First-principles data

Crystal	Symmetry	Case	Method	Result
Mg2SeS	I-42d	electrons	HSE06 + SOC	S at carrier concentration 1e+18 cm⁻³ and T = 300 K -308 uV/K; S at carrier concentration 1e+19 cm⁻³ and T = 300 K -131 uV/K; S at carrier concentration 1e+20 cm⁻³ and T = 300 K -34 uV/K
TiRuIrAl	F-43m, no. 216	-	r²SCAN	mean Ti on-site force constant 224 N/m; mean Ru on-site force constant 251 N/m; mean Ir on-site force constant 260 N/m; mean Al on-site force constant 167 N/m